* Cs2VF2I4 (#139): r2SCAN calculated density 3.907 g/cm³, mean distance to the closest neighbouring atom 2.703 angstrom, unit-cell edge length a 8.359 angstrom, c-axis lattice parameter 10.49 angstrom, average distance from the V site to its 2 nearest neighbors 1.767 angstrom
* Ti3Ge (Pm-3n): AM05 reflectance at 589 nm 57.49 %, 589 nm refractive index 2.233, k at 589 nm 3.250, 193 nm refractive index 1.861, k at 193 nm 2.582
* Heusler NbCo2Al (Fm-3m), -1% uniaxial strain along [001]: vdW-DF2 mean atomic volume 14 Å3/atom
* NiTlS (#12): PBEsol+DMFT theoretical electronic band gap 0.0 eV
* Pb2AlTaO6 (#123), P4/mmm order with 67% unlike pairs: LDA mean atomic volume 12 Å3/atom
* RbCr5S8 (#12), +1.5% biaxial strain in the (001) plane, other dimensions held: mTASK net spin moment 1.1 Bohr magnetons per atom
* Pt2NiTi3 (#160): r2SCAN mean atomic volume 18 Å3/atom
* CaLaAuSSe2 (Cmcm), at 2 GPa: r2SCAN theoretical electronic band gap 1.5 eV
* V6MoFe (#123), +2.4% biaxial strain in the (001) plane: r2SCAN out-of-plane strain ε⊥ for the (001) orientation -2.004 %
* rutile SnO2 (P42/mnm), -3% biaxial strain in the (100) plane: HSE06 c-axis lattice parameter 3.093 angstrom, calculated density 7.107 g/cm³, mean distance to the closest neighbouring atom 2.033 angstrom, distance from tin to the closest atom in its first coordination shell 2.033 angstrom, largest Sn–ligand distance in the first coordination shell 2.063 angstrom, out-of-plane strain ε⊥ for the (100) orientation 3.805 % [measured: unstrained SnO2 (tetragonal, P42/mnm): a = 4.738, c = 3.187 Å, density = 6950 kg/m³ (293 K)]
* Hf2TiPd4As4 (Pm): PBEsol mean atomic volume 17 Å3/atom
* Hf5BSn3 (P63/mcm): SevenNet-0 (machine-learned potential) bulk modulus B 117 GPa
* BaIn6Sn2 (#123): LDA ΔEf -0.2 eV atom⁻¹
* Ta2TiMoSi4 (#25), -1% uniaxial strain along [010]: HSE06 density of electronic states g(E) within roughly 0.2 eV on either side of the Fermi level 0.328 states/eV per atom, strain energy Es 1.297 meV per atom, σ (uniaxial, tension positive) -2.252 GPa
* SrPd2SnP (#107), +2.4% biaxial strain in the (001) plane: r2SCAN out-of-plane strain ε⊥ for the (001) orientation -2.680 %
* Mo3TaSe8 (#164): r2SCAN+rVV10 density of electronic states g(E) within roughly 0.4 eV on either side of the Fermi level 0.488 states/eV per atom